DFT results

PBE0-D3(BJ)/SMD//B3LYP-D4 with 12 explicit outer waters predicts that the aqueous equilibrium [Ta(HPO4)(OH)4(H2O)]⁻ ⇌ [TaO(HPO4)(OH)3(H2O)]²⁻ + H⁺ (ligand, in any protonation state: phosphate) (remark: the same calculation in ωB97M-V/SMD missed its lab check; the method's mean absolute error on like measurements is 2.2 log units) has a pKa at 25 °C of 2.8.
r2SCAN-D4/SMD//B3LYP-D4 with no outer waters and a literature proton hydration energy predicts that the aqueous equilibrium [La(C5H7O2)(H2O)7]²⁺ ⇌ [La(C5H7O2)(OH)(H2O)4]⁺ + 2 H2O + H⁺ (ligand, in any protonation state: acetylacetonate) (remark: the same calculation in ωB97M-V/SMD missed its lab check; the method's mean absolute error on like measurements is 4.0 log units) has a pKa at 25 °C of 13.3.